DFT results

Crystal, System, Functional, Remark, "Hf 4f7/2 BE (vs. E_vac of the adsorbate-free surface, one-point calibration to experiment) [eV]"
"fluorinated monoclinic HfO2(-111), with 18.3 F per nm²", "surface Hf atom (bonded to 3 O and 4 F, and to S of the adsorbate; 2.1 Å below the adsorbate-free surface's top heavy atom) beside intact adsorbed MeSH, coverage 0.76 per nm²", r2SCAN ΔSCF on r2SCAN+rVV10 geometries, "its lab check passed, but had no case like this; the surface is metastable, as it has a lower form; its calibration, in a metal, may not carry over; a bond of the surface opens; less sure for a transition metal in a compound", 24.67